Computed values

## AcAlF$_6$ (R$\bar{3}$, No. 148)
r2SCAN results
ΔH$_f$: -4.22 eV atom⁻¹

## Sc$_2$Pt (Pnma, No. 62)
r2SCAN results
ΔH$_f$: -1.05 eV atom⁻¹

## MgAl$_2$GeO$_6$ (R3, No. 146)
r2SCAN results
ΔH$_f$: -2.80 eV atom⁻¹

## InNb$_6$O$_5$(BO$_3$)$_2$ (P$\bar{3}$m1, No. 164)
r2SCAN results
ΔH$_f$: -2.23 eV atom⁻¹

## Co$_{15}$Ni$_2$Sn (Cmcm, No. 63)
r2SCAN results
ΔH$_f$: 0.01 eV atom⁻¹

## In$_2$GaN$_3$ (Cc, No. 9)
r2SCAN results
ΔH$_f$: -0.25 eV atom⁻¹

## CaCu$_3$O$_4$ (Pm$\bar{3}$n, No. 223)
HSE06 results
ΔH$_f$: -1.27 eV atom⁻¹

## ScZrPt$_6$ (P6$_3$/mmc, No. 194)
r2SCAN results
ΔH$_f$: -1.10 eV atom⁻¹

## AgTiP$_2$S$_6$ (C2, No. 5)
r2SCAN+rVV10 results
ΔH$_f$: -0.61 eV atom⁻¹

## PdBe (Pnma)
r2SCAN results
ΔH$_f$: -0.58 eV atom⁻¹

## Ba$_2$MgMoO$_6$ (Fm$\bar{3}$m, No. 225)
r2SCAN results
ΔH$_f$: -2.90 eV atom⁻¹

## Sc4Ir3Sn (P4/mmm)
r2SCAN results
ΔH$_f$: -0.92 eV atom⁻¹

## BaTi30Mo6N39 (P-31m)
r2SCAN results
ΔH$_f$: -1.65 eV atom⁻¹

## IrSiSe$_3$ (R$\bar{3}$, No. 148)
rev-vdW-DF2 results
ΔH$_f$: -0.30 eV atom⁻¹

## CuMnS2 (Pna21)
r2SCAN results
ΔH$_f$: -0.68 eV atom⁻¹

## GdBi$_{18}$Sb$_5$Se$_{36}$ (Pm, No. 6)
r2SCAN+rVV10 results
ΔH$_f$: -0.45 eV atom⁻¹